Ba-Cu-In compound BaCu2In (R-3m, no. 166), neutral Cu vacancy, 32-atom cell, from the pure elements
functional: PBEsol
formation energy E_f: 0.3 eV

titanium tantalum niobium nitride Ti3Ta2Nb2N7 (Cm, no. 8), neutral Ti vacancy (site 1 of 3), 42-atom cell, from the pure elements
functional: r²SCAN
formation energy E_f: 3.0 eV

tantalum copper germanide TaCuGe (Pnma, no. 62), neutral antisite Ta on the Cu sublattice, 24-atom cell, from the pure elements
functional: r2SCAN+SOC
remark: doubtful: it includes the strain energy of another functional's geometry
formation energy E_f: 0.9 eV

Ti3WMo2B4 (Amm2), neutral H interstitial, 30-atom cell, from the pure elements
functional: PBEsol
formation energy E_f: -0.1 eV

Pd-Au compound Pd3Au (I4/mmm, no. 139), neutral antisite Au on the Pd sublattice (site 2 of 2), 32-atom cell, Au-rich
functional: r2SCAN+SOC
remark: doubtful: it includes the strain energy of another functional's geometry
formation energy E_f: -0.3 eV

Ni5GaSe8 (I-4m2), neutral Ni vacancy (6-fold site), 28-atom cell, from the pure elements
functional: vdW-DF-cx
remark: doubtful: it includes the strain energy of another functional's geometry
formation energy E_f: 1.4 eV

YScAgCu (P4mm), neutral Y-on-Sc antisite, 32-atom cell, from the pure elements
functional: r²SCAN
formation energy E_f: 0.1 eV

BaMg4Ge3 (P4/mmm), neutral Ba interstitial, 32-atom cell, from the pure elements
functional: PBEsol
formation energy E_f: 1.8 eV